Formula & Case & Method & Remark & Result \\
\hline
gas-phase reaction Hf(MeCp)Cl3 → Hf(MeCp)Cl2 + Cl & - & ωB97M(2)//PBE0-D3(BJ) & not checked against measurements & bond dissociation enthalpy at 298 K 489.9 kJ/mol \\
the gas-phase reaction FeCpI(CO)2 → FeI(CO)2 + Cp & - & ωB97M-V//PBE0-D3(BJ) & not checked against measurements; unsure, as CCSD(T) disagrees; a ground state's spin is unsure & bond dissociation enthalpy at 298 K 278.9 kJ/mol; Gibbs energy of reaction at 298 K and 1 bar 207 kJ/mol; Gibbs energy of reaction at 500 K and 1 bar 159 kJ/mol; Gibbs energy of reaction at 700 K and 1 bar 111 kJ/mol \\
gas-phase reaction IrCl(PF3)2 → Ir(PF3)2 + Cl & - & r2SCAN-D4//PBE0-D3(BJ) & not checked against measurements & bond dissociation enthalpy at 298 K 442.7 kJ/mol \\
gas-phase reaction HfCp2(NEtMe)2 → HfCp2(NEtMe) + NEtMe & - & ωB97M-V//PBE0-D3(BJ) & not checked against measurements & bond dissociation enthalpy at 298 K 316.3 kJ/mol; Gibbs energy of reaction at 298 K and 1 bar 249 kJ/mol; Gibbs energy of reaction at 500 K and 1 bar 204 kJ/mol; Gibbs energy of reaction at 700 K and 1 bar 160 kJ/mol \\
gas-phase reaction Bi(NMe2)3 → Bi(NMe2)2 + NMe2 & - & CCSD(T)//PBE0-D3(BJ) & not checked against measurements & bond dissociation enthalpy at 298 K 196.6 kJ/mol \\
gas-phase reaction ZrCl4(thf) → ZrCl4 + THF & thf: tetrahydrofuran & r2SCAN-D4//PBE0-D3(BJ) & not checked against measurements & bond dissociation enthalpy at 298 K 84.1 kJ/mol \\
the gas-phase reaction InMe2(SiCl3) → InMe2 + SiCl3 & - & ωB97M(2)//PBE0-D3(BJ) & not checked against measurements & bond dissociation enthalpy at 298 K 276.7 kJ/mol \\
gas-phase reaction RhCl → Rh + Cl & - & ωB97M-V//PBE0-D3(BJ) & not checked against measurements; spin-orbit coupling is treated only roughly; spin-contaminated; a ground state's spin is unsure & bond dissociation enthalpy at 298 K 363.0 kJ/mol; Gibbs energy of reaction at 298 K and 1 bar 335 kJ/mol; Gibbs energy of reaction at 500 K and 1 bar 315 kJ/mol; Gibbs energy of reaction at 700 K and 1 bar 295 kJ/mol \\